Simulation summary

amorphous InGaZnO4 of low density (5.53 g/cm³), Ga atom (bonded to 4 O at 1.84 to 1.86 Å), defect-free, quenched sample 4; r2SCAN with semicore states (remark: such values missed their lab check; a learned potential made the glass); ⁷¹Ga quadrupole coupling constant (C_Q) 8.8 MHz
SiH3(NMe2) adsorbed on TiN(111), with a full layer of O in the places of the next N, and H on one O in three, molecularly adsorbed at 1.08 per nm²; r2SCAN+rVV10 (remark: an idealized termination); length of the shortest O-H···N H-bond, measured from the surface H atom to the acceptor 1.49 Å; maximum change in Si–N bond length upon adsorption 0.045 Å; maximum change in C–N bond length upon adsorption 0.022 Å
the reaction Al(CH3)Br* → AlBr* + CH3* on Mo(110); RPBE//rev-vdW-DF2 (remark: a bond is so stretched that an adsorbate may be little more than its pieces; the barrier may be far too high, as the path may not begin at the reactant's lowest pose; no saddle, as the path falls straight to the products); forward barrier on the proposed reaction coordinate, measured from the adsorbed reactant 0.81 eV
gas-phase reaction [YH3]2 → 2 YH3; r2SCAN-D4//PBE0-D3(BJ) (remark: not checked against measurements); enthalpy of dissociation at 298 K 299.6 kJ/mol
cubic boron nitride, Cl-for-N substitution, net charge +1, 1 unpaired e⁻, 1E20 defects/cc, temperature 300 K, relaxation-time approx., free-carrier scattering omitted; HSE06 (partly with r2SCAN force constants) + T-matrix and Boltzmann transport (remark: the same calculation in r2SCAN missed its lab check on dopants that give free carriers; the defect's scattering is probably a little low; leaves out scattering by the defect's spin or reorientation); frequency at which the cumulative κ_L reaches 50% of its total 6.3 THz; cutoff phonon mean free path for 50% accumulation of κ_lat 620 nm
C14 Laves phase Cu3Mg2Si, (10-10) single crystal, in-plane transport perpendicular to [-12-10], fully diffuse surface scattering (p = 0); r2SCAN + a Boltzmann size-effect model (remark: not checked against measurements; its bulk resistivity comes from a calculation that missed its lab check); electrical resistivity at T = 295 K for a square cross-section interconnect line with 5 nm width 16.9 μΩ-cm; electrical resistivity at T = 295 K for a square cross-section interconnect line with 10 nm width 10.7 μΩ-cm; electrical resistivity at T = 295 K for a square cross-section interconnect line with 20 nm width 7.52 μΩ-cm
Nb(CO)2* → Nb(CO)* + CO* on Si-terminated NbSi2(10-12); harmonic transition-state theory on optB88-vdW//rev-vdW-DF2 (remark: the same calculation in rev-vdW-DF2 missed its lab check on barriers; the surface itself rearranges; the barrier may be too low, as DFT didn't follow the whole path); log₁₀(k_−1/s⁻¹), reverse step, per site with θ = 1 for each reacting adsorbate, T = 300 °C 7.0
interstitial Ga in amorphous In2O3, defect charge +3, E_F at mid-gap, mean over cells (lowest-energy site in each); r2SCAN+rVV10 on r2SCAN geometries (remark: not checked against measurements; a learned potential made the glass); dissolution energy relative to bulk Ga -4.71 eV; incorporation energy relative to an isolated Ga atom -7.74 eV
HfF4 in amorphous form, reaction Hf(OCH3)* + 3 F* → Hf vacancy + HfF3(OCH3)(g) at a top Hf atom (originally bonded to 6 F), 1.39 nm² slab cell; ωB97M-V//r2SCAN+rVV10 (remark: not checked against measurements; one site of one small amorphous model); ΔE_des of the etch product 3.38 eV
hydroxylated monoclinic ZrO2 (-111) surface with a bridging OH density of 4.5 nm⁻², reaction C3H9Si* + H2 → C3H10Si + H* at a full inhibitor layer of (dimethylamino)trimethylsilane (bound by SiMe3(NMe2) + H* → SiC3H9* + C2H7N; 3.0 per nm²), in-plane cell area 1.33 nm²; r2SCAN+rVV10; d_TS(Si–H) of the bond formed in the reaction 1.84 Å; d_TS(H–O) of the bond formed in the reaction 1.09 Å; H-H separation in the transition state, bond broken in the reaction 1.20 Å; d_TS(Si–O) of the bond cleaved in the reaction 1.77 Å; minimum possible magnitude of the transition state's imaginary frequency 847 cm-1
amorphous form of Ga2O3, O atom (neighbours Ga at 1.83 Å (which has 4 O), Ga at 1.85 Å (4 O), Ga at 2.10 Å (5 O); 3.38 Å from the defect) at an O vacancy holding one H (charge +1; as H on metal; the missing O was bonded to 3 Ga; nearest metals Ga at 1.8 Å, Ga at 1.9 Å, Ga at 2.4 Å, Ga at 3.3 Å and Ga at 3.6 Å); r2SCAN ΔSCF (remark: not checked against measurements; a learned potential made the glass; without the cell's charged background, about 0.2 eV higher per unit of positive charge); ΔE_B(O 1s) with respect to the pristine-film O average 0.25 eV
a-HfO2 slab with 6.7 surface OH per nm², reaction [C4H9S]* + MoCl5 → Cl* + [C4H9S]MoCl4 at a full inhibitor layer of butanethiol (bound by BuSH + OH* → C4H9S* + H2O; 3.3 per nm²), 1.19 nm² surface unit cell, gas-phase pressure of 10 Pa; transition-state theory on HSE06-D3(BJ)//r2SCAN+rVV10 (remark: not checked against measurements; an unconfirmed saddle; in the adsorbed product the ligand only bridges to the surface; one patch of a glass that a learned potential made; with estimated vibrations); log k_b (base 10, backward reaction, s⁻¹) at 400 °C 8.7
gas-phase addition of NH3 to MoO2Cl2 to form Mo(NH2O)(OH)Cl2; ωB97X-D3(BJ) (remark: spin-contaminated); S(TS) − ΣS(isolated starting reactants) at 298 K and 1 bar for step 1 of 2 on the singlet path -137.3 J/(mol K); zero-point vibrational energy (ZPVE) of the transition state relative to the separated reactants for singlet step 1 of 2 9.1 kJ/mol
elemental silicon (Si) (Fd-3m, #227), Sc substituting for Si at an extrinsic stacking fault (ESF) on (111), charge state -1; r2SCAN (VASP) (remark: not checked against measurements; a lower structure may be missing); ΔE_seg (site adjacent to the fault plane, nearest position, negative = segregation favored) -0.146 eV
lithium aluminide (LiAl) (Fd-3m, #227), chemical (antisite) disorder, long-range order parameter S = 0.75, with 1 fully ordered and 0 fully disordered; LDA on PBEsol geometries; density of states at the Fermi level 0.24 states/(eV atom); excess energy per atom over the defect-free crystal 0.048 eV per atom
CH3C(CH3)NH2_ads on rhodium (111); RPBE//rev-vdW-DF2 (remark: the same calculation in rev-vdW-DF2 missed its lab check); reaction energy to form it from the gases CH4, NH3 and H2 2.78 eV
gas-phase dissociation Si(CH2SiMe3)(OMe)3 → Si(OMe)3 + CH2SiMe3; ωB97M-V//ωB97X-D3(BJ) (remark: not checked against measurements); bond dissociation energy (BDE) at 0 K 4.31 eV
amorphous Al2O3 surface with OH at an areal density of 7.2 nm⁻², surface O atom (bonded to H and Al, and to Si of the adsorbate; 0.5 Å below the adsorbate-free surface's top heavy atom) beside intact adsorbed SiI4, θ = 0.90 nm⁻²; r2SCAN ΔSCF on r2SCAN+rVV10 geometries (remark: its lab check passed, but had no case like this; one small patch, and a learned potential made the glass; the surface is metastable, as it has a lower form; at best metastable, as a reacted form is lower); O 1s binding energy (referenced to the vacuum level of the adsorbate-free surface, calibrated to one measured line) 537.24 eV; XPS chemical shift of O 1s from the substrate component 1.21 eV; initial-state contribution to the substrate-referenced oxygen 1s binding-energy shift 1.16 eV; O 1s XPS shift due to final-state effects, measured from the substrate's own peak 0.05 eV
α-cristobalite SiO2(101) surface with 4.9 single silanol groups per nm², N atom (bonded to 2 C and Ga; accepting an H bond from O; one of 2 alike) of intact adsorbed Ga(NMe2)3, θ = 0.61 nm⁻²; r2SCAN ΔSCF on r2SCAN+rVV10 geometries (remark: its lab check passed, but had no case like this; at best metastable, as a reacted form is lower); N 1s binding energy (referenced to the vacuum level of the adsorbate-free surface, calibrated to one measured line) 404.04 eV
near-interface V_N, Si3N4 on the polar faces of GaN, 5.3 Å into amorphous Si3N4 from interface 2 (N face, (000-1), of GaN), site bonded to 3 Si, E_F at the GaN VBM, relative to N2 molecules; DFT-r2SCAN (remark: one site in one model; includes a wider rearrangement of the stack; not converged with the cell's size; not checked against measurements); ΔH_f (q = +3) -0.60 eV
gaseous Ru(acac)(CO)⁺, singlet, cation of: (acetylacetonato)(carbonyl)ruthenium; ωB97X-D3(BJ); ZPE correction 3.350 eV
isolated system of one neutral calcium atom and one neutral technetium atom, lowest state found, impact parameter b = 0, vs. E_cm; scalar-relativistic MP2 (remark: not checked against measurements); classical turning point at 30 eV 1.284 Å; classical turning point at 100 eV 1.026 Å; classical turning point at 300 eV 0.804 Å; classical turning point at 1000 eV 0.574 Å; classical turning point at 3000 eV 0.3931 Å
bare anatase TiO2(101), etch step *Ti + *OH + HF(g) → *Ti-F + H2O(g) (HF turning OH into H2O; once the site has reacted with 1 HF), 1.16 nm² cell; ωB97M-V//r2SCAN+rVV10 (remark: not checked against measurements); adsorption energy before reaction (negative if bound) -0.75 eV; net reaction energy including product desorption, relative to the separated reactants -0.10 eV; energy of the adsorbed product state with respect to the separated reactants -0.92 eV
the reaction CCCC* → 2 C2* on Si-terminated MnP-type RhSi(011) (axes b < a < c); r2SCAN+rVV10//rev-vdW-DF2 (remark: not checked against measurements); surface reaction energy ΔE, each adsorbate in its own cell 0.62 eV
gas-phase reaction e + Ag(O2CH) → Ag⁺ + O2CH + 2e; PBE0-D3(BJ)//ωB97X-D3(BJ) (remark: not checked against measurements); thermochemical threshold E_th(0 K) 10.51 eV
Cl substituting for Si at the coincidence interface of B20 CoSi(001) with Ti(0001), interfacial solute density of one atom per 1.15 nm², 6:15 surface cells in coincidence at 0°, titanium layer strained by 3.4% and -0.5%; DFT-PBEsol (remark: the same calculation in r2SCAN missed its lab check; an idealized interface, with no sites tried inside the Ti; the partner has distorted; a lower structure may exist; a lower, rearranged form isn't counted; the interface was relaxed in a higher electronic state; the conductor would break within itself first); effect of solute on work of separation, per solute atom, Rice-Wang (positive = cohesion-enhancing, negative = embrittling), CoSi-side fracture surface carrying the solute -1.02 eV
ZrO2 (polar orthorhombic Pca2₁) doped with La on 6.25% of the cation sublattice and charge-balanced by vacancies on 1.56% of O sites, zero external stress, single Zr30La2O63 SQS cell, concerted ferroelectric switching by O migration across the cation layers via Pbcm; HSE06 on r2SCAN+rVV10 geometries (remark: not checked against measurements); ΔE_sw (switching barrier) 152.6 meV per formula unit
the reaction Ni(iPr-dad)2* → Ni(iPr-dad)* + iPr-dad* on Ni/Si-terminated NiSi(111), iPr-dad: 1,4-diisopropyl-1,4-diazabutadiene; harmonic transition-state theory on optB88-vdW//rev-vdW-DF2 (remark: the same calculation in rev-vdW-DF2 missed its lab check on barriers; the surface itself rearranges; the path may rise further; only an estimate, as no saddle converged); log₁₀(k_−1/s⁻¹), reverse step, per site with θ = 1 for each reacting adsorbate, T = 300 °C -25.8
reaction Si2Cl6* → 2 SiCl3* on Si-terminated C54-TiSi2(111); harmonic transition-state theory on RPBE//rev-vdW-DF2 (remark: only an estimate, as no saddle converged; the reactant is unbound in this method, so this means little); log₁₀ of the forward rate constant k_f (s⁻¹) at 200 °C -2.7; log₁₀ of the forward rate constant k_f (s⁻¹) at 300 °C 0.1; log₁₀ of the forward rate constant k_f (s⁻¹) at 400 °C 2.1
reaction in water with NH2OH and Si(OH)3(OAl(OH)2(H2O)) as reactants and Al(OH)2(ONH2)(H2O) and Si(OH)4 as products, in pure water, 1 M undissociated molecules, continuum solvation only; PBE0-D3(BJ)/SMD//B3LYP-D4 (remark: checked against only a few measurements); ΔG at 25 °C -9.3 kJ/mol
Pca2_1 ZrO2:V with 12.5% V and 3.12% charge-compensating vacancies, both on the cation sublattice, σ = 0, single SQS configuration, Zr27V4O64; DFT-r2SCAN (remark: not checked against measurements); unit-cell parameter a 5.339 Å; unit-cell edge b 5.028 Å; lattice parameter c 5.095 Å
the gas-phase reaction NiCp(NO) → NiCp + NO; r2SCAN+rVV10//PBE0-D3(BJ) (remark: not checked against measurements); ΔH_298K of reaction 382.8 kJ/mol